Simulation summary

PBEsol predicts that HfAgF6 in I4/mmm has a density of states within about 0.4 eV of the Fermi energy of 0.517 states/eV per atom.
PBEsol predicts that Pt5Ge in C2/m has a density of states within about 0.4 eV of the Fermi energy of 0.786 states/eV per atom.
r2SCAN gives Nb15Co in Cmmm a density of states within about 0.4 eV of the Fermi energy of 1.141 states/eV per atom.
PBEsol gives Mn8Co10NiPd in I4/mmm a density of states within about 0.4 eV of the Fermi energy of 1.136 states/eV per atom, a spin polarization around the Fermi energy of 26.26 % and a maximum local spin moment of 2.704 Bohr magnetons.
optPBE-vdW predicts that CrNi12Sn3 in P4/mmm has a density of states within about 0.4 eV of the Fermi energy of 0.819 states/eV per atom, a spin polarization around the Fermi energy of 26.91 % and a maximum local spin moment of 1.613 Bohr magnetons.
PBEsol predicts that Fe12GaGe3 in Imm2 (FM spin arrangement) has a density of states within about 0.4 eV of the Fermi energy of 0.828 states/eV per atom, a spin polarization around the Fermi energy of -18.07 % and a maximum local spin moment of 2.094 Bohr magnetons.
SCAN gives ZnCuAl4O8 in F-43m a density of states within about 0.4 eV of the Fermi energy of 0.222 states/eV per atom, a spin polarization around the Fermi energy of -98.45 % and a maximum local spin moment of 0.651 Bohr magnetons.
HSE06 predicts that Ba5Ga5Sn in P-6m2 ((0001) biaxial strain, ε∥ = +3.6%, ε⊥ = 0) has a density of states within about 0.4 eV of the Fermi energy of 0.340 states/eV per atom, a total energy per atom referenced to zero strain of 17.66 meV/atom and an average in-plane normal stress (+ tensile, − compressive) of 1.402 GPa.
r2SCAN predicts that CuBi2S4 in C2/m has a density of states within about 0.4 eV of the Fermi energy of 0.436 states/eV per atom.
SG4 predicts that Ge4Si7C in Pm has a density of states within about 0.4 eV of the Fermi energy of 0.088 states/eV per atom.
PBEsol predicts that CaMo2O5 in Pmmn has a density of states within about 0.4 eV of the Fermi energy of 0.432 states/eV per atom.
r2SCAN+SOC predicts that ordered Sr2Ag3Al0.5Ga0.5 in Fmm2 has a density of states within about 0.4 eV of the Fermi energy of 0.537 states/eV per atom.
HISS predicts that TiMoHfO9 in P4mm (fixed TiMoIrO9 cell) has a density of states within about 0.4 eV of the Fermi energy of 0.060 states/eV per atom, a spin polarization around the Fermi energy of -97.62 % and a maximum local spin moment of 1.746 Bohr magnetons.
HSE06 gives Co3Au3Sn2 in Pm a density of states within about 0.4 eV of the Fermi energy of 0.279 states/eV per atom and a maximum local spin moment of 1.894 Bohr magnetons.
PBEsol predicts that Ca2PtRhSi2 in P21/m (biaxially strained by -1.5% in the (001) plane) has a density of states within about 0.4 eV of the Fermi energy of 0.524 states/eV per atom, a total energy per atom referenced to zero strain of 3.802 meV/atom and an average in-plane normal stress (+ tensile, − compressive) of -2.017 GPa.
HSE06 predicts that Pd8Sn2Bi in C2/m (-1.6% uniaxial strain along [100]) has a density of states within about 0.4 eV of the Fermi energy of 0.337 states/eV per atom, a total energy per atom referenced to zero strain of 0.937 meV/atom and a uniaxial stress (+ tensile, − compressive) of -0.978 GPa.
rSCAN predicts that MnPd in P4/mmm has a density of states within about 0.4 eV of the Fermi energy of 0.361 states/eV per atom and a maximum local spin moment of 4.021 Bohr magnetons. In experiments on MnPd (CuAuI type, P4/mmm), the ordered moment is 4.4 μB (for Mn, 298 K, neutron diffraction).
PBEsol gives Sn3As2Se3Te3 in C2/m (on the lattice of Sn3Sb2Se3Te3) a density of states within about 0.4 eV of the Fermi energy of 0.397 states/eV per atom.
GFN1-xTB (tight binding) predicts that NbSe2 in P63mc (-1% strain applied along the [11-20] axis) (remark: doubtful: it relaxed to a cell whose proportions differ from the given one's by over 8%) has a density of states within about 0.4 eV of the Fermi energy of 1.115 states/eV per atom, a total energy per atom referenced to zero strain of 0.171 meV/atom and a uniaxial stress (+ tensile, − compressive) of -0.483 GPa.
LDA gives Mn3Pb in P4mm a density of states within about 0.4 eV of the Fermi energy of 1.087 states/eV per atom and a maximum local spin moment of 3.290 Bohr magnetons.
SOGGA gives Ta4FeP in P4/mcc (biaxially strained by -2.4% in the (001) plane) a density of states within about 0.4 eV of the Fermi energy of 0.834 states/eV per atom.
LDA predicts that Mn2IrRh2PtAl2 in I-4 has a density of states within about 0.4 eV of the Fermi energy of 0.450 states/eV per atom, a spin polarization around the Fermi energy of 38.33 % and a maximum local spin moment of 3.467 Bohr magnetons.
LDA predicts that Nb2Ni5Pd5 in Pmmm has a density of states within about 0.4 eV of the Fermi energy of 0.843 states/eV per atom.
rVV10 predicts that ordered HfSe1.75Te0.25 in P3m1 has a density of states within about 0.4 eV of the Fermi energy of 0.198 states/eV per atom.
WC predicts that Zr3NbAl2C2 in P-3m1 (P-3m1 ordered phase, 0% dissimilar pairs) has a density of states within about 0.4 eV of the Fermi energy of 0.427 states/eV per atom.
r2SCAN+rVV10 predicts that MnNb2S4Se2 in P3m1 (magnetic moments reversed on every other (10-10) plane) has a density of states within about 0.4 eV of the Fermi energy of 0.561 states/eV per atom and a maximum local spin moment of 3.182 Bohr magnetons.
SG4 predicts that Ni2Pd2Au3In2 in P1 (Cm order) has a density of states within about 0.4 eV of the Fermi energy of 0.588 states/eV per atom.
GFN1-xTB (tight binding) predicts that TaW3SSe7 in P3m1 has a density of states within about 0.4 eV of the Fermi energy of 0.332 states/eV per atom.
PBEsol predicts that Pd9Ni2Au in P4/mmm has a density of states within about 0.4 eV of the Fermi energy of 1.496 states/eV per atom, a spin polarization around the Fermi energy of -32.28 % and a maximum local spin moment of 0.827 Bohr magnetons.
r2SCAN predicts that MoTa3Co7Cu in P3m1 has a density of states within about 0.4 eV of the Fermi energy of 1.012 states/eV per atom, a spin polarization around the Fermi energy of -15.01 % and a maximum local spin moment of 1.505 Bohr magnetons.
rev-vdW-DF2 gives Ge5Se6 in R-3m (fixed Sn5Se6 cell) a density of states within about 0.4 eV of the Fermi energy of 0.490 states/eV per atom.
OFR2 gives Rh2ZnNiBi8 in I4/mmm a density of states within about 0.4 eV of the Fermi energy of 0.379 states/eV per atom.